Calculations on (2,4-dimethylpentadienyl)(ethylcyclopentadienyl)ruthenium adsorbed on α-cristobalite SiO2(101) with 4.9 single silanols per nm² (coverage 0.61 per nm², intact) with HSE06-D3//r2SCAN+rVV10 (remark: the same calculation in r2SCAN+rVV10 missed its lab check) yield an adsorption energy (negative if bound) of -1.14 eV.